compound & symmetry & system & method & remark & result \\
\hline
Al10 Ga14 N25 Pb1 & P1, triclinic & - & PBEsol+D3 & - & maximum atom-resolved spin moment 0.189 μB \\
Mg3 Mo1 N4 & C2/m, monoclinic & (100) facet, slab thickness = 9.0 Å & AM05 & - & electron affinity 2.29 eV \\
Li3 O4 U1 & I4/mmm, tetragonal & (100) facet, slab thickness = 6.7 Å & r²SCAN & - & total magnetic moment per atom 0.11 μ_B/atom \\
Fe4Co3PtNi2 & P4mm & - & GGA-PBEsol & - & bulk modulus B 221 GPa \\
K2VBr6 & - & (111) film, about 12 Å thick (on the ordered crystal's own axes), with Rb for the outermost K & HSE & doubtful & electron affinity 4.98 eV \\
Al2 Ga1 Ge1 La2 & P$\bar{6}$m2, hexagonal & (11$\bar{2}$0) facet, slab thickness = 6.5 Å & optB88-vdW & - & density of electronic states g(E) within roughly 0.2 eV on either side of the Fermi level 0.909 states/eV per atom \\
Hf3 S7 Se1 Zr1 & P3m1, trigonal & Te-on-S substitution (TeS) (site 1 of 7), 1 of 28 replaced & r2SCAN+D3(BJ) & - & ΔE$_{sub}$ 1.42 eV \\
Hg1 K2 Te2 & C2/m, monoclinic & (010) facet, slab thickness = 14.1 Å & r2SCAN+D3(BJ)-ATM & - & electron affinity 2.76 eV \\
Cu10 In1 Sn1 Zn8 & I4/mmm, tetragonal & - & TM & doubtful: it includes the strain energy of another functional's geometry & excess enthalpy over a mechanical mixture of P4/mmm Cu$_{5}$Zn$_{4}$In and P4/mmm Cu$_{5}$Zn$_{4}$Sn -1.604 meV/atom \\
MgAl2Se4 & I-4 & - & TASK & - & calculated width of the largest electronic gap close to E$_{F}$ 4.469 eV; calculated energy separation between the highest filled and lowest empty states 4.469 eV \\
Ge2 Ru3 Ta1 & P4/mmm, tetragonal & - & HSE & - & density of electronic states g(E) within roughly 0.2 eV on either side of the Fermi level 0.456 states/eV per atom \\
Si1 Sn1 & P6$_{3}$/mmc, hexagonal & - & AM05 & doubtful: it includes the strain energy of another functional's geometry & E$_{f}$ 0.11 eV/atom \\